Simulation summary

When an O dangling bond (backed by one Si) near the interface of SiO2 on Si(001) (model 2) (3.8 Å into the amorphous SiO2 from interface 2) is calculated with HSE06 (remark: one site in one model; shallow levels aren't counted; its depth differs with its charge), the stable defect charge state q from VBM to CBM of Si is -1 e. We ran HISS on an N dangling bond (backed by two Si) with S in place of the N near the interface of Si4O5N2 on Si(001) (within non-crystalline Si4O5N2, 4.5 Å from interface no. 2) (remark: one site in one model; shallow levels aren't counted) and found that its stable defect charge state q from VBM to CBM of Si is 0.00 e. When a Si dangling bond (backed by two Si and one O) with added Cl near the interface of HfO2/SiO2 on Si(001) (depth 0.6 Å in the Si, upper (001) face against SiO2, interface 1) is calculated with r2SCAN (remark: one site in one model; shallow levels aren't counted; a lower structure may be missing), the stable defect charge state q from VBM to CBM of Si is 0.00 e.